{"compound": "La2CuTiS5", "space_group": "Cmc21", "system": "at 600 K", "method": "r2SCAN", "upper cut-off frequency enclosing 50% of the integrated spectral thermal conductivity κ(ω) for 100 nm grains [cm-1]": 49, "upper cut-off frequency enclosing 90% of the integrated spectral thermal conductivity κ(ω) for 100 nm grains [cm-1]": 128}
{"compound": "L10 PtFe", "space_group": "P4/mmm, tetragonal", "method": "r2SCAN", "highest phonon frequency ω_max [cm-1]": 264, "average phonon frequency [cm-1]": 151, "Debye temp. (from avg. phonon frequency) [K]": 290, "widest phononic band gap [cm-1]": 0, "zero-point energy (ZPE) [meV per atom]": 28.1, "specific heat at constant volume at 298 K [kJ/(kg K)]": 0.189, "experiment": "PtFe (L1_0, P4/mmm): Debye temperature 340 K (correlated Debye model)"}
{"compound": "kesterite Cu2ZnGeS4", "space_group": "I-4", "method": "r²SCAN + SOC", "remark": "The undoped crystal's own electrons and holes change the coefficient by 10 μV/K or more up to 10¹⁸ per cm³ at 900 K, and the second set's often at heavier doping and lower temperature too. Those values hang on the gap, and on giving electrons and holes the same relaxation time. r2SCAN usually makes a gap too narrow. HSE06 gives these bands a gap of 1.91 eV", "undoped Seebeck coefficient at 600 K in the density-of-states scattering model [μV/K]": -823, "undoped Seebeck coefficient at 900 K in the density-of-states scattering model [μV/K]": -539}
{"compound": "wurtzite InAs", "method": "r²SCAN+rVV10", "r.m.s. amplitude of thermal vibration of In along the c-axis at T = 298 K [Å]": 0.110, "298 K rms displacement ⟨u_⊥c²⟩^(1/2) of indium atoms [Å]": 0.113, "r.m.s. amplitude of thermal vibration of As along the c-axis at T = 298 K [Å]": 0.099, "298 K rms displacement ⟨u_⊥c²⟩^(1/2) of arsenic atoms [Å]": 0.105}